Simulation summary

| compound | space group | system | theory | result |
|---|---|---|---|---|
| Au2Pt6LuNaB2(0001) slab | P6/mmm | slab: large | r2SCAN | ΔE_H* (r2SCAN) -0.47 eV; ΔE_S* (r2SCAN) -1.33 eV; hydrogen adsorption energy minus sulfur adsorption energy with the r2SCAN meta-GGA functional 0.87 eV |
| BiAgOs2Hf3(001) slab | I4/mmm | slab: large | r2SCAN | ΔE_H* (r2SCAN) 0.10 eV |